First-principles data

DFT-r2SCAN gives the neutral point defect Va(O) in strontium vanadate fluorapatite (Sr5V3O12F) (Wyckoff position 12i (0.09, 0.34, 0.57), O-rich limit) a ΔEf of 5.4 eV.
r2SCAN with HSE06 band edges gives the point defect O(i) in β-BeO (at the defect's most favorable μ limit) a ΔHf (EF = E_VBM + Eg/2) of 4.31 eV.
r2SCAN+rVV10 predicts that PuBrCl (space group P3m1) has an E_exf of 14.5 meV/Å², an exfoliation energy per atom of 62 meV/atom, a single-layer electronic density of states at the Fermi energy of 0.48 per eV per atom and a vacuum level shift ΔE_vac across the layer of 0.07 eV.
DFT-r2SCAN predicts that a (11-20)-oriented surface of La3AuSiS7 (space group #173) (outermost layer a half-occupied layer of Au2Si2S2, subsurface S, from the bulk band edges) has an IP of 5.9 eV.
r2SCAN+rVV10 with HSE06 band edges gives the point defect Zr(Bi) in Bi(HSeO3)(SeO3) (space group #9) (at the defect's most favorable μ limit) a formation energy at the VBM for charge state +1 of -1.02 eV, a formation energy at the VBM for charge state 0 of 1.80 eV and a formation energy at the VBM for charge state -1 of 4.21 eV.
DFT-r2SCAN predicts that the (100) surface of C15 ScIr2 (space group Fd-3m) (ending in half a plane of Sc over 2 Ir) has a WF of 4.3 eV.
r2SCAN with HSE06 band edges gives Ti on Ta's site in Aurivillius-phase SrBi2Ta2O9 (space group Cmc21) (remark: further charges may be stable) a trap level Et − Ev (+/−) of 0.92 eV and a trap depth Ec − Et (+/−) of 2.84 eV.
DFT-r2SCAN predicts that a (010)-oriented surface of SnGeO4 (space group #65) (outermost layer O, subsurface SnGeO2) has a change in distance of the outermost O atoms from the slab midplane on relaxation of 0.07 Å.
DFT-r2SCAN gives a (100)-oriented surface of SrMg2MnN4 (space group #31) (outermost layer a half-occupied layer of N, subsurface Mg) a WF of 3.3 eV.
r2SCAN with HSE06 band edges gives the point defect Ca(K) in tetragonal KBH4 (remark: further charges may be stable) a trap level Et − Ev (+/0) of 5.84 eV and a trap depth Ec − Et (+/0) of 1.56 eV.
DFT-r2SCAN predicts that a dilute Mn solute in Ag (space group Fm-3m) (remark: it replaces Ag) has an enthalpy of solution from the pure element of 0.21 eV, an enthalpy of solution at saturation of 0.26 eV, a volume change of -1.1 Å³ per solute atom and an impurity moment μ_imp of 4.4 μB.
DFT-r2SCAN gives a (100)-oriented surface of NaAg2 (space group #227) (outermost layer Na, subsurface 2 Ag and, on the other side, outermost layer 2 Ag, subsurface Na) an average surface energy of 0.70 J/m² and an average isotropic surface stress (positive = tensile) of 0.5 N/m.
r2SCAN with HSE06 band edges predicts that Mg vacancy in MgSe2O5 (space group Pbcn) (in the growth that favours it most) has a ΔHf (EF = E_VBM + Eg/2) of 1.04 eV.
DFT-r2SCAN gives a (0001)-oriented surface of ZrNiAl-type HfRuP (outermost layer Hf3P, subsurface Ru3P2 and, on the other side, outermost layer Ru3P2, subsurface Hf3P) an average surface energy of 2.49 J/m² and an average isotropic surface stress (positive = tensile) of 0.9 N/m.
DFT-HSE06 gives a (010)-oriented surface of Ge4Te3S (space group #13) (outermost layer Te, subsurface Te and 2 Ge, from the bulk band edges) an IP of 4.5 eV.
DFT-r2SCAN predicts that Ca3BiO6 (space group #148) has a volume of 15 Å3/atom.